Formula & Space group & Theory & Re(ε) at 633 nm & ε$_2$ at 633 nm \\
\hline
YScZn$_{17}$ & R3m & r2SCAN & 1.4 & 27 \\